r2SCAN predicts that TiNbP2 (R3m) (on the lattice of ScNbP2) has a density of states within about 0.2 eV of the Fermi level of 0.748 states/eV per atom, a mean Fermi velocity of 3.122 10⁵ m/s, a Drude plasma energy (mean over directions) of 3.497 eV, a Drude plasma energy (in the basal plane) of 3.342 eV, a Drude plasma energy (along c) of 3.788 eV and a resistivity times mean free path, ρλ (mean over directions) of 13.49 10⁻¹⁶ Ω m².
r2SCAN gives CCuV2 (No. 160) (at the lattice parameters of V2RhC) a density of states within about 0.2 eV of the Fermi level of 0.895 states/eV per atom, a mean Fermi velocity of 2.402 10⁵ m/s, a Drude plasma energy (mean over directions) of 4.015 eV, a Drude plasma energy (in the basal plane) of 4.047 eV, a Drude plasma energy (along c) of 3.951 eV and a resistivity times mean free path, ρλ (mean over directions) of 8.609 10⁻¹⁶ Ω m².